Calculated properties

Sr on Hf's site next to interstitial Li in monoclinic HfO2 in P21/c (charge 0, spin 1/2, about C1 symmetry, nucleus: Hf with 7 O at 2.02 to 2.21 Å, 2.2 Å from the atom with the most spin) was studied in PBEsol on HSE06 geometries (remark: this charge is never the stable one; the isotropic part lacks core polarization), where its ¹⁷⁷Hf Fermi contact hyperfine interaction equals -8.63 MHz and its ¹⁷⁷Hf dipolar HFC A_dip (A∥ = A_iso + 2A_dip) equals -0.24 MHz. Silicon-site yttrium in zinc blende SiGe (an ordered alloy, charge 0, spin 1/2, about Cs symmetry, nucleus: Ge with 4 Si at 2.40 to 2.42 Å, 3.24 Å from the atom with the most spin) was studied in PBEsol on HSE06 geometries (remark: sensitive to the k-mesh; rough, as it's sensitive to the k-mesh; the isotropic part lacks core polarization), where its isotropic hyperfine coupling A_iso of the ⁷³Ge nucleus equals -5.73 MHz and its ⁷³Ge axial hyperfine parameter b (defined by A∥ = a + 2b) equals -0.55 MHz. Within RPBE//rev-vdW-DF2, the reaction CHCHC* → CHC* + CH* on Ni-terminated δ-Ni2Si(100) (axes b < a < c) precovered with 15.3 Si per nm² (1.05 nm² cell) (remark: the surface itself rearranges) is found to have an activation barrier relative to the adsorbed reactant of 2.07 eV, a reverse activation energy relative to the separately adsorbed products of 2.16 eV and a coverage-induced shift of the transition-state energy from its clean-surface value, both relative to the gas phase of -0.03 eV. 90° Shockley partial dislocation with an Ge interstitial in Si in #227 (Burgers vector 1/6⟨112⟩, line along ⟨110⟩, glide plane (111), core structure: glide set, with the single-period reconstruction, one defect per 15.4 Å of line) was studied in dielectric-dependent r2SCAN hybrid on r2SCAN geometries (remark: the same calculation in r2SCAN missed its lab check; the clean core has a lower form, which was corrected for), where its defect–dislocation interaction energy at EF = Eg/2 above the VBM, attraction counted as positive, charge 0 at the core and +2 in bulk equals 2.17 eV. Within HSE06 on r2SCAN geometries, a Zn atom (neighbours O at 1.87, 1.91 and 2.03 Å; nearest metal Zn at 3.13 Å; 2.4 Å from the defect) at interstitial H (charge +1; as a hydroxyl; nearest metals Zn at 2.4 Å, In at 2.6 Å, Zn at 2.8 Å, Ga at 3.2 Å and Ga at 3.4 Å) in a-InGaZnO (In:Ga:Zn = 3:2:1) (remark: such values missed their lab check; a learned potential made the glass) is found to have a ⁶⁷Zn NMR quadrupolar coupling parameter C_Q of 47.4 MHz and an electric-field-gradient (EFG) asymmetry η of 0.71. Within rev-vdW-DF2, N(CH3)2 adsorbed on Si-terminated NbSi2(10-12) precovered with 5.9 C per nm² (1.53 nm² cell) (remark: this method missed its lab check on clean surfaces; the surface itself rearranges; the layer rearranges into a lower form than its reference; the search may have missed a lower arrangement of the layer; the layer is metastable) is found to have a ΔE_form with CH4, NH3 and H2 gases as the energy reference of 1.23 eV and a shift in adsorption energy vs. the clean surface (positive if weaker) of 0.68 eV. Within r2SCAN on HSE06 geometries, gallium-site tantalum in wurtzite GaN in #186 (charge +1, spin 1/2, about Cs symmetry, nucleus: N with 3 Ga at 1.98 Å and 1 Ta at 2.05 Å, 2.05 Å from the atom with the most spin) is found to have a quadrupolar coupling constant CQ for nitrogen-14 of -0.96 MHz and a net spin within the atom's Voronoi cell of 0.048 electrons. Within PBEsol on HSE06 geometries, Bi on Al's site in alpha-Al2O3 in R-3c (charge -1, spin 1/2, about C3 symmetry, nucleus: O with 3 Al at 1.81 to 1.91 Å and 1 Bi at 2.14 Å, 2.14 Å from the atom with the most spin, mean of 3 alike) is found to have a ¹⁷O isotropic hyperfine coupling constant of -0.13 MHz, a ¹⁷O anisotropic HFCC A_aniso (A∥ = A_iso + 2A_aniso) of -3.55 MHz, a ¹⁷O quadrupole coupling constant of -2.07 MHz and a net spin within the atom's Voronoi cell of 0.030 electrons. Gallium-site vanadium in zinc blende GaP (μ_tot(q = 0) = 2 μB, μ_tot(q = -1) = 3 μB) was studied in HSE06 hybrid DFT (remark: such values missed their lab check), where its reorganization energy in charge state 0, from the optimized geometry of charge state -1 equals 0.20 eV, its SHR in charge state 0, from the geometry of charge state -1 equals 9.8, its effective phonon energy at charge 0, 0/-1 configuration coordinate equals 19 meV, its reorganization energy in charge state -1, from the optimized geometry of charge state 0 equals 0.18 eV, its SHR in charge state -1, from the geometry of charge state 0 equals 9.3 and its effective phonon energy at charge -1, 0/-1 configuration coordinate equals 18 meV. interstitial H in amorphous Sn-Zn oxide (Sn:Zn = 2:1) (charge -1, as a hydroxyl whose O is bonded to Zn at 2.01 Å, Sn at 2.08 Å, with the next O 1.64 Å from H) was studied in r2SCAN meta-GGA (remark: a learned potential made the glass; this method's wavenumbers just missed their lab check), where its harmonic O-H stretching frequency equals 3352 cm^-1, its oxygen–hydrogen bond length equals 0.981 Å and its q_Bader(H) equals 0.62 e. Within HSE06 hybrid DFT, C on N's site next to C on N's site in Si2N2O in Cmc21 (charge -1, spin 1/2, about C1 symmetry, nucleus: C with 3 Si at 1.75 to 1.76 Å, part of the defect, 2.82 Å from the atom with the most spin) is found to have a ¹³C hyperfine A-tensor eigenvalue closest to zero of 35.9 MHz, a principal ¹³C hyperfine coupling constant of intermediate magnitude of 36.4 MHz, a largest-magnitude principal value of the ¹³C hyperfine tensor of 87.5 MHz and a part of the ¹³C hyperfine constant a_iso due to core-electron spin polarization of -19.0 MHz. A surface Si atom (bonded to 4 O, and to N of the adsorbate; 1.2 Å below the adsorbate-free surface's top heavy atom) beside the adsorbed product of the step O-AlMe2* + N2H4 → O-AlMe(NHNH2)* + CH4 (earlier: AlMe3 monomer binds at O-H and loses Me as CH4) on low-cristobalite SiO2 (101) facet terminated by single silanols at 4.9/nm² (adsorbed at a surface density of 0.61 × 10¹⁴ per cm²) was studied in r2SCAN ΔSCF on r2SCAN+rVV10 geometries (remark: its lab check passed, but had no case like this; the product may have lower forms), where its Si 2p3/2 core ionization energy (relative to the vacuum level of the surface with no adsorbate, calibrated using one experimental peak) equals 109.10 eV, its ΔBE(Si 2p3/2) vs. the substrate peak equals 0.45 eV, its initial-state contribution to the Si 2p3/2 core-level shift relative to the substrate peak equals 0.66 eV and its ΔBE_final(Si 2p3/2) vs. substrate peak equals -0.21 eV. Within HSE06 hybrid DFT, Be on Al's site next to Ti on Al's site in wurtzite AlN in P63mc (in its lowest form at each charge) (remark: not checked against measurements) is found to have a change in defect formation energy at -1.5% volumetric strain under hydrostatic deformation, charge state 0 of -43 meV, a change in defect formation energy at +1.5% volumetric strain under hydrostatic deformation, charge state 0 of 38 meV, a change in defect formation energy at -2% biaxial strain in the (001) plane for charge state 0 of -47 meV, a change in defect formation energy at +2% biaxial strain in the (001) plane for charge state 0 of -10 meV, a change in defect formation energy at -1% strain under uniaxial stress along [100] for charge state 0, most favorable orientation of -8 meV and a change in defect formation energy at +1% strain under uniaxial stress along [100] for charge state 0, most favorable orientation of -4 meV. CH3CH(CH3)NH adsorbate on Ni2Al3(10-11), Al-terminated was studied in rev-vdW-DF2, where its Bader net charge Q_ads equals -0.89 e, its ΔΦ_ads at an area of 1.21 nm² per adsorbate equals -0.41 eV and its upper end of the adsorbate's harmonic vibrational spectrum equals 3274 cm^-1. a shorted capacitor of wurtzite Al0.67Sc0.33N (0001) between IrO2-ended SrIrO3(001) electrodes (8 cation planes thick, ordered alloy with zigzag chains of the rarer cation, cubic perovskite SrIrO3 strained to fit the film, single domain, polarity named as it started, planes counted from the interface that the polarization points away from) was studied in r2SCAN+rVV10 (remark: not checked against measurements; the electrode is strained by up to 5.1%; the film didn't stay uniform, so its phase and any polarization are only the starting ones; an electrode reconstructed; an interface reacted), where its DOS at the Fermi level in cation layer 7 equals 0.0011 per eV per cation and its DOS at the Fermi level in cation layer 8 equals 0.0046 per eV per cation. wz-GaN:Be,Sn with 8.33% Be and 8.33% Sn as percentages of all cation sites (no applied stress, one quasirandom Ga40Be4Sn4N48 supercell, lowest-energy route found for polarity inversion of 48 f.u., path unconstrained) was studied in DFT (PBEsol) (remark: not checked against measurements), where its energy barrier for polarization reversal equals 106.2 meV per formula unit. gaseous P(SMe)3 (name: tris(methanethiolato)phosphine) was studied in ωB97M-V//ωB97X-D3(BJ), where its ΔE for cation relaxation from the neutral equilibrium structure equals -0.54 eV. Within binary-encounter-Bethe (BEB) theory on G0W0 levels//ωB97X-D3(BJ), gaseous Se(NCO)2 (name: bis(isocyanato)selenium) (remark: this method missed its lab check) is found to have a maximum total electron-impact ionization cross section of 12.8 Å². the reaction Ti(CH3CH(CH3)O)3* → Ti(CH3CH(CH3)O)2* + CH3CH(CH3)O* on Si/Ti-terminated C54-TiSi2(131) (axes a < b < c) was studied in rev-vdW-DF2 (remark: the barrier may be too low, as DFT didn't follow the whole path), where its dTS(Ti-O), breaking bond equals 2.70 Å, its magnitude of the imaginary frequency at the transition state in the rigid-slab approximation equals 60 cm^-1, its net QTAIM charge on the adsorbate in the transition state equals -0.14 e and its ZPE correction to the forward barrier equals -0.01 eV. Within PBEsol ΔSCF on r2SCAN+rVV10 geometries, a surface Ir atom (bonded to 9 Ir, and to 2 O of the adsorbate; 0.1 Å above the adsorbate-free surface's top heavy atom) beside the adsorbed product of the step O2 → O* + O* (O2 dissociates at its O-O bond) on clean Ir(111) surface (adsorbed at a surface density of 0.98 × 10¹⁴ per cm²) (remark: the product may have lower forms) is found to have an Ir 4f7/2 core-level binding energy (CLBE, Fermi-level reference, aligned to one measured peak) of 60.83 eV and a ΔBE(Ir 4f7/2) vs. the substrate peak of 0.03 eV. A C atom (bonded to 3 H and C) of intact adsorbed SiMe3(OEt) on hydroxylated monoclinic ZrO2 (-111) facet with 4.5 μ-OH groups per nm² (adsorbed at a surface density of 0.75 × 10¹⁴ per cm²) was studied in PBEsol ΔSCF on r2SCAN+rVV10 geometries (remark: not checked against measurements; a bond of the surface opens), where its core-level C 1s binding-energy shift (relative to C bonded to 3 H and C in gaseous SiMe3(OEt)) equals -0.32 eV. Within harmonic transition-state theory on RPBE//rev-vdW-DF2, the reaction Pt(CH3)3(Cp)* → Pt(cyclo[CCHCHCHCH])(CH3)3* + H* on Si-terminated PtSi(011) (axes b < a < c) precovered with 15.8 Si per nm² (A = 1.58 nm²) (remark: the search may have missed a lower arrangement of the layer; the barrier may be far too high, as the top wasn't joined to the reactant; no saddle, as the path falls straight to the products; may be too fast, as any rise to the separated fragments isn't counted) is found to have a log10 of the reaction probability per gas-surface collision at 300 °C of -15.4. One Ar atom in MgSiO3 in the amorphous state (at one cell's bottleneck, in a ring of 5 Mg, 2 Si and 7 O atoms, centred 1.27 Å from the nearest atom of the undisturbed glass, closest contact Ar to O 2.48 Å) was studied in rev-vdW-DF2 on r2SCAN+rVV10 geometries (remark: not checked against measurements; a learned potential made the glass; bonds of the glass change), where its activation energy for permeation, from the gas phase to the top of the easiest path through the glass equals 2.90 eV and its diffusion activation energy ED (maximum along the most favourable pathway through the glass, measured from the most stable site) equals 2.84 eV. Within harmonic transition-state theory on optB88-vdW//rev-vdW-DF2, *Al(CH3)2Cl decomposition to *Al(CH3)Cl + *CH3 over the Al-terminated (110) facet of Al3Ta already covered by 8.6 Cl adatoms per nm² (A = 1.4 nm²) (remark: the same calculation in rev-vdW-DF2 missed its lab check on clean surfaces' barriers; the surface itself rearranges; an adsorbed state may be short-lived; the layer has a lower arrangement that the search missed; may include a further rebuilding of the surface; no saddle, and the path may rise further; may be too fast, as any rise to the separated fragments isn't counted; the reactant is unbound in this method, so this means little) is found to have a base-10 logarithm of the forward reaction rate constant in s⁻¹ at 200 °C of 11.7, a base-10 logarithm of the forward reaction rate constant in s⁻¹ at 300 °C of 11.9 and a base-10 logarithm of the forward reaction rate constant in s⁻¹ at 400 °C of 12.0.